Calculated properties

With hybrid DFT (HSE06), we obtain for a substitutional Te impurity at the Sb site in příbramite (CuSbSe2) (space group Pnma) (remark: further charges may be stable) a transition level above valence band (+1/-1) of 0.56 eV and a transition level below conduction band (+1/-1) of 0.64 eV.

With DFT (r2SCAN), we obtain for the (0001) surface of rhombohedral Zr5C3N2 (space group R-3m) (a half-occupied layer of N termination above Zr, C and Zr) a mean surface energy of 2.82 J/m² and a mean tensile surface stress averaged over directions of -2.1 N/m.